formula	symmetry	case	theory	a_iso(¹⁴N) [MHz]	¹⁴N anisotropic hyperfine constant b (A∥ = a + 2b) [MHz]	¹⁴N NQCC [MHz]	η_Q	∫(ρ↑ − ρ↓) dV over the atom's Voronoi cell [electrons]	spin-up minus spin-down s occupation in the atom's PAW sphere [electrons]
β-Si3N4	P63/m	interstitial Ta (Ta_{i}), charge +3, spin 1, about S6 symmetry, nucleus: N with 3 Si at 1.72 to 1.75 Å, 3.25 Å from the atom with the most spin, mean of 6 alike	HSE06	0.88	0.44	-2.07	0.15	0.017	0.001